α-quartz SiO2 [P3221], C on O's site next to interstitial Li, charge -1, C1 symmetry, local vibrational mode: the only one, in a phonon gap
functional: HSE06 at r2SCAN's lattice
remark: its lab check passed, but had no case like this
harmonic frequency ω: 1033 cm^-1

Si-I, Sb–O defect pair (Sb(Si)–O(i)), charge +1, C1 but nearly Cs symmetry, local vibrational mode: the highest of 2, an asymmetric Si-O-Si stretch
functional: HSE06 at r2SCAN's lattice
harmonic vibrational frequency (64-site supercell, single k-point): 1165 cm^-1

wurtzite GaN [P63mc, no. 186], Ge–H defect pair (Ge(Ga)–H(i)), charge 0, Cs symmetry, local vibrational mode: the 2nd highest of 3
functional: PBEsol at r2SCAN's lattice
harmonic frequency ω: 1333 cm^-1

beta-Si3N4 [P63/m, no. 176], Ti–H defect pair (Ti(Si)–H(i)), charge +1, C1 symmetry, local vibrational mode: the 2nd highest of 4, a bend or wag of H across its bond to N
functional: DFT (r2SCAN)
harmonic frequency ω: 1388 cm^-1
harmonic vibrational frequency with one ¹⁴N atom 1.07 Å from the defect's H replaced by ¹⁵N: 1386 cm^-1

otherwise H-covered Ge(001)-2×1, with its top layer of Si, band of the Si-Cl stretch of Cl bonded to Si (one mode per cell) at the reacting site before the step Cl* + H* → HCl(g) (with both atoms from the first of two neighbouring top atoms that aren't dimerised (SiH-Cl and SiH-H); each site atom also has an outer H), 2.6 nm² cell
functional: DFT (PBEsol)
harmonic frequency ω: 517 cm^-1

AlN(10-10), with one NH2 on each top Al and one H on each top N, band of the rock of CH3 bonded to Si (mixed with the antisymmetric Si-C stretch of CH3 bonded to Si; the 3rd highest in wavenumber of 3 such; 2 modes per cell) at the reacting site after the step N-H* + SiMe3(NMe2) → N-SiMe3* + HNMe2, 0.9 nm² cell
functional: rev-vdW-DF2
remark: the product may have lower forms
intensity-weighted band center in the harmonic approximation: 656 cm^-1

gaseous SCl2, name: sulfur dichloride
functional: ωB97X-D3(BJ)
harmonic normal-mode frequency no. 1 of 3 counted from the lowest: 215 cm^-1
harmonic normal-mode frequency no. 2 of 3 counted from the lowest: 554 cm^-1
harmonic normal-mode frequency no. 3 of 3 counted from the lowest: 557 cm^-1

gaseous RuClBr2⁻, quintet, anion of: dibromochlororuthenium
functional: ωB97X-D3(BJ)
harmonic normal-mode frequency no. 1 of 6 counted from the lowest: 48 cm^-1
harmonic normal-mode frequency no. 2 of 6 counted from the lowest: 60 cm^-1
harmonic normal-mode frequency no. 3 of 6 counted from the lowest: 73 cm^-1
harmonic normal-mode frequency no. 4 of 6 counted from the lowest: 204 cm^-1
harmonic normal-mode frequency no. 5 of 6 counted from the lowest: 244 cm^-1
harmonic normal-mode frequency no. 6 of 6 counted from the lowest: 319 cm^-1

c-In2O3, Al–H defect pair (Al(In)–H(i)), charge +1, C1 symmetry, local vibrational mode: the highest of 4, mainly a stretch of O-H
functional: HSE06 at r2SCAN's lattice
remark: rough, as the stretch pulls hard on its neighbours
harmonic frequency ω: 3516 cm^-1

α-Al2O3 [R-3c], C on Al's site next to interstitial O, charge -1, C1 symmetry, local vibrational mode: the 2nd highest of 3, mainly a stretch of O-C
functional: PBEsol at r2SCAN's lattice
remark: its lab check passed, but had no case like this
harmonic frequency ω: 1171 cm^-1

hydroxylated monoclinic HfO2(001), with 7.6 bridging OH per nm², band of the bend of OH bonded to two Hf (the 3rd highest in wavenumber of 3 such; 3 modes per cell) at the reacting site before the step O-H* + HfCl4 → O-HfCl3* + HCl, 1.1 nm² cell
functional: rev-vdW-DF2
remark: such values missed their lab check in r2SCAN+rVV10; less sure, as it couples to atoms that were held
intensity-weighted band center in the harmonic approximation: 628 cm^-1

4H-SiC, N–N defect pair (N(C)–N(C)), 4H polytype, charge 0, Cs symmetry, local vibrational mode: the highest of 2, in a phonon gap
functional: RPBE at r2SCAN's lattice
remark: its lab check passed, but had no case like this
harmonic frequency ω: 692 cm^-1